First-principles data

When PbVO2 (R-3m) (uniaxially strained by +3% along [1-100]) is calculated with CHGNet 0.3.0 (machine-learned potential), the lowest q = 0 optical phonon frequency ν_opt (minus sign if imaginary) is -42.05 cm-1.
We ran r2SCAN on ordered CuGa0.5Al0.5 (C2/m) and found that its lowest q = 0 optical phonon frequency ν_opt (minus sign if imaginary) is 106.8 cm-1.
When RhLaF6 (R-3) is calculated with SevenNet-0 (machine-learned potential), the lowest q = 0 optical phonon frequency ν_opt (minus sign if imaginary) is 92.68 cm-1.
When PbSrTeO6 (P312) ([0001]–[11-20] shear strain: +4.5%) is calculated with r2SCAN, the lowest q = 0 optical phonon frequency ν_opt (minus sign if imaginary) is 87.81 cm-1, the ⟨ε∞⟩ is 3.625 and the directionally averaged long-wavelength refractive index is 1.904.
When GaLaSe2 (P21) (P = 4 GPa) is calculated with HSE06, the lowest q = 0 optical phonon frequency ν_opt (minus sign if imaginary) is 38.53 cm-1.
We ran r2SCAN on RbMg4PAs2 (P4/mmm) and found that its lowest q = 0 optical phonon frequency ν_opt (minus sign if imaginary) is 42.69 cm-1, its orientation-averaged phonon thermal conductivity at 300 K is 2.264 W m-1 K-1, its κ_lat ⊥ c at 300 K is 3.048 W m-1 K-1, its phonon thermal conductivity along the c-axis at 300 K is 0.695 W m-1 K-1 and its Tr(κL)/3 at 300 K with zero isotopic mass variance is 2.313 W m-1 K-1.
When Y3C (Immm) is calculated with r2SCAN, the lowest q = 0 optical phonon frequency ν_opt (minus sign if imaginary) is 115.8 cm-1.
We ran PBEsol on Tl2ZrF6 (P-3m1) (at 5 GPa) and found that its lowest q = 0 optical phonon frequency ν_opt (minus sign if imaginary) is 52.12 cm-1, its ⟨ε∞⟩ is 3.358, its directionally averaged long-wavelength refractive index is 1.833 and its signed birefringence (nε − nω) is -0.049.
We ran BEEF-vdW on Ni2Nb (P6/mmm) (remark: doubtful) and found that its lowest q = 0 optical phonon frequency ν_opt (minus sign if imaginary) is -30.34 cm-1.
We ran r2SCAN on In2BAl2N5 (R3m) and found that its lowest q = 0 optical phonon frequency ν_opt (minus sign if imaginary) is -136.8 cm-1.
We ran r2SCAN on Nb2TiBaO8 (P-3m1) (uniaxially strained by +3% along [11-20]) and found that its lowest q = 0 optical phonon frequency ν_opt (minus sign if imaginary) is -28.78 cm-1, its ⟨ε∞⟩ is 3.875 and its directionally averaged long-wavelength refractive index is 1.969.
When ClF5 (Cmc21) is calculated with r²SCAN+D3(BJ), the lowest q = 0 optical phonon frequency ν_opt (minus sign if imaginary) is -25.40 cm-1.
We ran r2SCAN on Zn2C3 (C2/m) and found that its lowest q = 0 optical phonon frequency ν_opt (minus sign if imaginary) is 85.32 cm-1.
We ran MACE-MPA-0 (machine-learned potential) on ordered GaTe0.5Se0.5 (P4mm) and found that its lowest q = 0 optical phonon frequency ν_opt (minus sign if imaginary) is 48.17 cm-1.
We ran PBEsol on TiNi (P21/m) (uniaxially strained by -1% along [100]) and found that its lowest q = 0 optical phonon frequency ν_opt (minus sign if imaginary) is 155.5 cm-1.
When Zn2SrBa3As2Sb2 (Pm) is calculated with PBEsol, the lowest q = 0 optical phonon frequency ν_opt (minus sign if imaginary) is 36.22 cm-1.
We ran r2SCAN on Cd4Mg2S3Se3 (Cm) (cell parameters taken from Mg2Pb4S3Se3) and found that its lowest q = 0 optical phonon frequency ν_opt (minus sign if imaginary) is -43.00 cm-1.
We ran N12 on RbZnAs (P4/nmm) and found that its lowest q = 0 optical phonon frequency ν_opt (minus sign if imaginary) is 57.43 cm-1.
We ran PBEsol on galena (PbS) (Fm-3m) ((111) plane strained biaxially by +1%) and found that its lowest q = 0 optical phonon frequency ν_opt (minus sign if imaginary) is 60.32 cm-1.
We ran PET-OMAD-S (machine-learned potential) on SrYPtGa (Amm2) and found that its lowest q = 0 optical phonon frequency ν_opt (minus sign if imaginary) is 81.65 cm-1.
We ran PBEsol on BaZnGa2Al (I-4m2) and found that its lowest q = 0 optical phonon frequency ν_opt (minus sign if imaginary) is 73.67 cm-1, its phonon contribution to the basal-plane electrical resistivity at 300 K is 19.76 μΩ·cm, its c-axis electron-phonon resistivity at 300 K is 29.16 μΩ·cm, its electron-phonon coupling parameter is 0.422 and its mean free path of electrons at 300 K is 8.334 nm.
When ordered Si0.5Ge0.1Sn0.4 (R3m) (P = 4 GPa) is calculated with PBEsol, the lowest q = 0 optical phonon frequency ν_opt (minus sign if imaginary) is 34.13 cm-1.
When ordered Sn0.1Ge0.3Si0.6 (R3m) is calculated with r2SCAN, the lowest q = 0 optical phonon frequency ν_opt (minus sign if imaginary) is 51.39 cm-1.
When CdRh3Ca2 (R-3m) (cell parameters taken from Ca2Rh3Zn) is calculated with PET-OMat-S (machine-learned potential), the lowest q = 0 optical phonon frequency ν_opt (minus sign if imaginary) is 71.55 cm-1.